Computed values

Task: estimate the harmonic transition-state theory on RPBE//rev-vdW-DF2 result for Rh(CH2CHCH2)(CO)2* → Rh(CH2CHCH)(CO)2* + H* on Al/Rh-terminated RhAl(110) with 2.0 preadsorbed CH3CH(CH2)CH3 per nm² (slab area 1.01 × 10⁻¹⁴ cm² per cell) (remark: the layer rearranges into a higher form than its reference, and a lower one may exist; the barrier may be too high, as the path starts above the reactants' lowest state; may be too fast, as any rise to the separated fragments isn't counted).
Answer: base-10 logarithm of the forward reaction rate constant in s⁻¹ at 200 °C 4.7, base-10 logarithm of the forward reaction rate constant in s⁻¹ at 300 °C 6.3 and base-10 logarithm of the forward reaction rate constant in s⁻¹ at 400 °C 7.4

Q: What does HSE06 on r²SCAN geometries give for a metal with a share of the trapped electrons at interstitial H (charge -1; with two electrons trapped on metals) in In2O3 in the amorphous state (remark: such values missed their lab check, which had only other elements; a learned potential made the glass; most sites may ionize in a larger cell; some sites aren't minima in HSE06; most sites include a lasting rearrangement of the glass; most sites are probably less stable than at charge +1)?
A: The mean absolute nuclear quadrupole coupling constant C_Q of indium-115 across 63 sites where that atom is indium is 242 MHz, the lowest absolute value of C_Q(¹¹⁵In) across 63 sites occupied by indium is 64 MHz, the ¹¹⁵In nuclear quadrupole coupling constant C_Q (absolute value, maximum over 63 indium sites) is 467 MHz, the 1σ dispersion in the magnitude of C_Q (e²qQ/h) for ¹¹⁵In over 63 indium sites is 85 MHz, the average absolute ¹¹⁵In quadrupole coupling constant C_Q for the 10 sites where In is bonded to 3 O is 328 MHz and the average absolute ¹¹⁵In quadrupole coupling constant C_Q for the 41 sites where In is bonded to 4 O is 235 MHz.

Task: estimate the ωB97X-D3(BJ) result for the post-reactive complex in the gas-phase abstraction reaction of RuCl4 with CH3 to give RuCl3 and CH3Cl (spin multiplicity 2).
Answer: net Hirshfeld charge on the first reactant moiety -0.17 e and spin density summed over the first reactant's atoms 0.99

Task: estimate the ωB97M-V//r²SCAN+rVV10 result for the etch step (*O)2Si(OH)2 + HCl(g) + H2O(g) → (*O)2SiCl(OH) + H2O(g) + H2O(g) (HCl replacing OH, with H2O as the proton's relay) on hydroxylated α-quartz SiO2(0001) with 9.7 geminal silanols per nm² (periodic surface cell, 1.44 nm² in area) (remark: not checked against measurements; a proton is already shared or passed in the adsorbed state).
Answer: joint adsorption energy of both molecules prior to reaction, with negative values for bound states -0.69 eV

Q: What does GGA-PBEsol give for randomly placed S atoms on Si sites in TiSi2 (Fddd) (11.9 per 100 lattice sites, or 18% of the Si sites)?
A: The density is 4.24 g/cm^3 and the volume dilatation referred to a perfect lattice of as many sites (uncertain by no less than 0.5 percentage points) is -0.1 %.

Q: What does rev-vdW-DF2 give for the reaction Ti(C6H6)2(g) + NH3(g) → TiN(s) + 2 C6H6(g) + 3/2 H2(g) (remark: this method missed its lab check, putting depositions too far uphill)?
A: The ΔE_rxn (electronic) is -2.86 eV, the ΔG_rxn (200 °C, each gas at 1 bar) is -3.92 eV, the ΔG_rxn (300 °C, each gas at 1 bar) is -4.08 eV and the ΔG_rxn (400 °C, each gas at 1 bar) is -4.24 eV.

Q: What does LAK on r²SCAN geometries give for a Zn atom (bonded to 4 O at 1.95 to 2.03 Å) in amorphous In-Zn oxide (In:Zn = 1:2) (defect-free, quenched sample 5) (remark: such values missed their lab check; a learned potential made the glass)?
A: The ⁶⁷Zn NQCC (C_Q) is 23.0 MHz.

Task: estimate the one-shot HSE06 on r²SCAN+rVV10 orbitals and geometries result for a c-HfO2 (111) slab in vacuum (Fm-3m, 5 cation layers) (with 1 adsorbed HF per face in a 44 Å² surface unit cell) (remark: not checked against measurements; the film left that phase as it relaxed, and what it became depends on the search; sensitive to the arrangement of H; the k-mesh can miss a band edge).
Answer: mean ionization potential (IP) of the top and bottom surfaces 8.41 eV, Eea averaged over the two sides 2.29 eV and calculated bandgap (counting any surface states) 6.12 eV

Q: What does GGA-PBEsol give for Co substituted for Si at the coincidence interface of tetragonal WSi2(110) and the Si-terminated 3C-SiC(111) surface (one solute per 0.71 nm² of interface, lattice-matched at 4:9 surface cells with a 0.2° twist, mismatch strain of -1.7% and -2.5% taken up by SiC) (remark: the same calculation in r2SCAN missed its lab check; an idealized interface, with no sites tried inside the SiC; includes a transfer of charge that parted faces wouldn't have)?
A: The solute-induced change in the work of separation per solute atom in the Rice-Wang model, solute on the SiC side after fracture (negative = embrittling) is 1.45 eV.

Task: estimate the DD-r²SCAN result for La at the Zr position (La_Zr) in monoclinic zirconium(IV) oxide (μ_tot(q = +1) = 2 μB, μ_tot(q = 0) = 1 μB) (remark: the same atoms are lower as another defect).
Answer: configuration coordinate displacement ΔQ for the +1/0 transition 2.50 amu^½ Å and peak atomic displacement for the +1/0 charge-state pair 0.35 angstrom

Task: estimate the BEEF-vdW on rev-vdW-DF2 geometries result for an ordered monolayer of the thiol C8H18S (R-SH → RS* + H*, R = octyl, H* on a surface anion) on uncoated MgO(100) substrate (remark: not checked against measurements; a small difference, which magnifies errors; at one density or more, protons moved, so the layer isn't quite the equation's product).
Answer: differential reaction energy per molecule from 3.25 to 3.79 molecules/nm² (negative = favorable) -1.0 eV and differential reaction energy per molecule from 3.79 to 4.55 molecules/nm² (negative = favorable) -0.7 eV

Task: estimate the GGA-PBEsol result for Ti adatom on monolayer MoS2, biaxial tensile strain ε = 1.5%, single-adatom limit (remark: the same calculation in r2SCAN+rVV10 missed its lab check on barriers; the adatom is metastable, as it's lower once it enters or rearranges the surface; it may sink or react before it hops; assumes that the spin changes freely along the path; functionals disagree on its spin).
Answer: minimum activation energy for surface diffusion by hopping 0.708 eV

Q: What does r²SCAN give for Ag at the Σ9 symmetric tilt grain boundary with [1-10] tilt axis and (114) habit plane in fcc Rh (most stable site, solute coverage of 1 atom per 1.23 nm²)?
A: The solute-to-nearest-Rh distance for the Ag solute is 2.74 angstrom, the Q_Bader(Ag solute) is 0.10 e and the V_Vor(Ag solute) is 16.0 Å³.

Task: estimate the PBE0-D3(BJ) on r²SCAN+rVV10 geometries result for the reaction Mg-O + HF → Mg-F + H-O of one molecule with one Mg-O bond in CaMgSi2O6 in the amorphous state (at one 1.92 Å bond picked for a low transition state, with the attacked Mg bonded to 5 O, and the leaving O to 1 Si, 1 Mg and 1 Ca at angles of 119° and 131° to the bond) (remark: a learned potential made the glass).
Answer: calculated zone-centre energy gap of the cell prior to the molecule's arrival 6.59 eV

Task: estimate the rev-vdW-DF2 result for the band of the bend of SiH bonded to Ge and two Si (2 modes per cell) at the reacting site after the step Ge2H6(g) → Ge2H5* + H* (at the two atoms of one dimer (bare Si and bare Ge)) on clean Si(001)-(2×1) surface (computational cell 2.4 nm² in area) (remark: not checked against measurements; the product may have lower forms).
Answer: infrared intensity per cell for polarization perpendicular to the surface 0.1 km/mol

Q: What does rev-vdW-DF2 give for PtSSe(Se-Pt-S)/HfS2 in AbC AbC stacking, PtSSe on top and its atoms listed from the bottom (stacking listed bottom to top, anions in uppercase, layers strained to a common in-plane lattice constant) (remark: not checked against measurements)?
A: The energy of the valence band top measured from the vacuum level above is -6.559 eV and the CBM vs. vacuum (top surface) is -6.068 eV.

Q: What does r²SCAN with semicore states give for a Ga atom (bonded to 4 O at 1.79 to 1.88 Å) in non-crystalline In–Ga–Zn oxide with [In]:[Ga]:[Zn] = 1:2:1 (sample 5, generated by quenching, no defect introduced) (remark: such values missed their lab check; a learned potential made the glass)?
A: The nuclear quadrupole coupling constant C_Q of ⁷¹Ga is -23.5 MHz.

Task: estimate the LAK on r²SCAN geometries result for heavily doped InGaZnO4 (R3m) in which 3.1×10²¹ titanium atoms per cm³ replace 25% of the zinc atoms (crystal with separate Ga and Zn layers, neutral dopants in a periodic supercell, undoped r2SCAN lattice parameters, Cs site symmetry, without SOC) (remark: not checked against measurements; another form is close in energy, and other methods may prefer it; the valence band edge is ill-defined).
Answer: shift on doping of the fourth-lowest level into which the valence band edge splits (majority spin) -0.456 eV, spectral weight of the fourth-lowest level into which the valence band edge splits (majority spin) 38 %, shift on doping of the fifth-lowest level into which the valence band edge splits (majority spin) 5.234 eV and spectral weight of the fifth-lowest level into which the valence band edge splits (majority spin) 19 %

Q: What does LAK on r²SCAN geometries give for Si-doped AlAs (F-43m, 6.25% of As sites substituted, 1.4×10²¹ cm⁻³) (regularly spaced neutral dopants, constrained to the pristine r2SCAN cell, no SO coupling) (remark: not checked against measurements)?
A: The no. of itinerant holes per dopant atom is 1.

Q: What does r²SCAN give for a Zn atom (bonded to 4 O; 2.24 Å from the defect) at an O vacancy (charge +2; the missing O was bonded to 4 Zn; nearest metals Zn at 1.9 Å, Zn at 2.2 Å, Zn at 2.4 Å, Zn at 2.7 Å and Zn at 2.9 Å) in non-crystalline In–Ga–Zn oxide with [In]:[Ga]:[Zn] = 1:1:2 (remark: not checked against measurements; a learned potential made the glass; without the cell's charged background, about 0.2 eV higher per unit of positive charge; with the core hole its sign may differ)?
A: The initial-state chemical shift of the Zn 1s binding energy from its mean in the defect-free film is 0.66 eV and the initial-state Zn 1s core-level binding energy shift relative to the same atom in the defect-free structure is 0.57 eV.

Task: estimate the rev-vdW-DF2 result for MoCl4 on Si-terminated tetragonal MoSi2(112) at an initial Si adatom coverage of 16.9 × 10¹⁴ cm⁻² (slab area 1.24 × 10⁻¹⁴ cm² per cell) (remark: this method missed its lab check on clean surfaces; the surface itself rearranges; the layer rearranges into a lower form than its reference; the layer has a lower arrangement that the search missed).
Answer: chemisorption or physisorption energy (negative if bound) -2.89 eV

Q: What does r²SCAN give for KTaO3 (potassium metatantalate) (Pm-3m, #221) (cubic perovskite, uniaxial tension along [111], lateral stresses relaxed) (remark: run without spin, though a magnetic state lies lower at the highest stress; past the first instability in r2SCAN)?
A: The volume strain εV in tension at ε = 15% is 6.9 %, the volume strain εV in tension at ε = 17.5% is 8.2 %, the volume strain εV in tension at ε = 20% is 9.5 %, the volume strain εV in tension at ε = 22.5% is 11.0 %, the volume strain εV in tension at ε = 25% is 12.5 % and the volume strain εV in tension at ε = 27.5% is 14.0 %.

Task: estimate the RPBE//rev-vdW-DF2 result for SiCl2CH3(ads) → SiClCH3(ads) + Cl(ads) on Si-terminated Mo5Si3(110).
Answer: intrinsic activation energy of the surface step, from the adsorbed reactant 0.16 eV

Q: What does RPBE on r²SCAN geometries give for Cr migration by the vacancy mechanism in MoP (P-6m2) (on Mo's site, paired with a vacancy of Mo, rich limits set by the pure elements or spontaneous vacancies, ignoring other compounds) (remark: the same calculation in r2SCAN missed its lab check; diffusion in real samples may be far faster)?
A: The diffusion activation energy at the equilibrium vacancy concentration under Mo-rich conditions is 5.84 eV and the diffusion activation energy at the equilibrium vacancy concentration under P-rich conditions is 4.58 eV.